Sc5BiTe4 (space group No. 71) by PET-MAD-S 1.6 (machine-learned potential) => bulk elastic modulus 64 GPa
Nb8Mn (space group No. 139) by DFT (r2SCAN) => bulk elastic modulus 182 GPa
MnCo2Al (space group Fm-3m) by DFT (PBEsol) => bulk elastic modulus 215 GPa
Nb10Si7 (space group No. 162) by DFT (PBEsol) => bulk elastic modulus 201 GPa
Pb2SnSTeSe (space group No. 8) by DFT (PBEsol) => bulk elastic modulus 43 GPa
BiTl2FeO6 (space group R3) by hybrid DFT (HSE06) (remark: not the ground state) => bulk elastic modulus 150 GPa
Ca2PbI6 (space group No. 162) by PET-OMat-S+D3(BJ) (machine-learned potential) => bulk elastic modulus 14 GPa
MoZrW2C4 (space group P2/m) by DFT (r2SCAN) => bulk elastic modulus 330 GPa
Ti5Pt (space group No. 12), on the lattice of V5Pt by DFT (PBEsol) => bulk elastic modulus 261 GPa
LaZnGa (space group No. 46) by PET-OMat-S (machine-learned potential) => bulk elastic modulus 52 GPa
AgCu2VSe4 (space group No. 111) by DFT (PBEsol) => bulk elastic modulus 35 GPa
Cr2Fe2PtNi3 (space group No. 107) by DFT (r2SCAN) (remark: doubtful: it relaxed to a cell whose proportions differ from the given one's by over 8%) => bulk elastic modulus 179 GPa
CuAu-ordered In0.5Ga0.5P by DFT (PBEsol) => bulk elastic modulus 75 GPa
PtTeO (space group No. 123) by DFT (r2SCAN) => bulk elastic modulus 141 GPa
YIrInGa4 (space group No. 123) by SevenNet-l3i5 (machine-learned potential) => bulk elastic modulus 95 GPa
Ir4Cu3Al (space group No. 139) by DFT (r2SCAN) => bulk elastic modulus 257 GPa
Sr2CuWO6 (space group No. 12) by SevenNet-l3i5 (machine-learned potential) => bulk elastic modulus 98 GPa
PbTeWO6 (space group No. 143) by DFT (PBEsol) => bulk elastic modulus 53 GPa
Nb15Ga (space group No. 221) by MACE-MPA-0 (machine-learned potential) => bulk elastic modulus 170 GPa
MgZn2Cl6 (space group No. 12) by r2SCAN+rVV10 => bulk elastic modulus 27 GPa
LiBiO3 (space group No. 161) by DFT (PBEsol) => bulk elastic modulus 97 GPa
K2CaH4 (space group No. 139) by SevenNet-0 (machine-learned potential) => bulk elastic modulus 20 GPa
Ti6Ga2S (space group No. 225) by DFT (r2SCAN) => bulk elastic modulus 122 GPa
Ta2Nb2CrN5 (space group No. 187) by PET-OMat-S (machine-learned potential) => bulk elastic modulus 298 GPa